Computed values

crystal; symmetry; system; functional; result
Sr2OIBr; Ima2; +0.75% biaxial strain in the (100) plane; r²SCAN; "lowest optical phonon frequency at Γ (imaginary shown as negative) 34.79 cm^-1; one-third of the trace of the high-frequency dielectric tensor 3.363; directionally averaged long-wavelength refractive index 1.834"
Ti2CrMn2Fe; C2/m; -; GGA-PBEsol; lowest optical phonon frequency at Γ (imaginary shown as negative) 182.5 cm^-1
Ti4CuAl3; P4/mmm; -; EAM (force field); lowest optical phonon frequency at Γ (imaginary shown as negative) 54.80 cm^-1
MnFeNiGa; F-43m; at 10 GPa; MACE-MPA-0 (machine-learned potential); lowest optical phonon frequency at Γ (imaginary shown as negative) 228.8 cm^-1
β-Mg2Si; -; -; HSE; lowest optical phonon frequency at Γ (imaginary shown as negative) 263.8 cm^-1
KTe; Pbam; on the lattice of RbTe; GGA-PBEsol; lowest optical phonon frequency at Γ (imaginary shown as negative) 17.80 cm^-1
Hf3MoSi2; Cmmm; -; GGA-PBEsol; lowest optical phonon frequency at Γ (imaginary shown as negative) 101.3 cm^-1
SrCaAu2Ga2; P-3m1; -; HSE; lowest optical phonon frequency at Γ (imaginary shown as negative) 50.76 cm^-1
Ca2HgNBi; P4/mmm; -; r²SCAN; lowest optical phonon frequency at Γ (imaginary shown as negative) 38.50 cm^-1
NbWTiC3; Cm; -; GGA-PBEsol; lowest optical phonon frequency at Γ (imaginary shown as negative) 138.3 cm^-1
Ru5Ga; Cmmm; on the lattice of Fe5Ga; HSE; lowest optical phonon frequency at Γ (imaginary shown as negative) 80.67 cm^-1
Ca2GeI6; R-3m; -; PET-OMAD-S+D3(BJ) (machine-learned potential); lowest optical phonon frequency at Γ (imaginary shown as negative) 18.75 cm^-1
V3Zn6Al2Ga; C2/m; at 2 GPa; r²SCAN; lowest optical phonon frequency at Γ (imaginary shown as negative) 125.1 cm^-1
ordered Cd0.2Zn0.8S; R3m; +1.8% shear strain between [0001] and [11-20]; GGA-PBEsol; lowest optical phonon frequency at Γ (imaginary shown as negative) 38.28 cm^-1
CoPdP; P4/nmm; -; r²SCAN; lowest optical phonon frequency at Γ (imaginary shown as negative) 64.29 cm^-1
Cl; Cmce; at 8 GPa; BLYP+D3; lowest optical phonon frequency at Γ (imaginary shown as negative) 35.34 cm^-1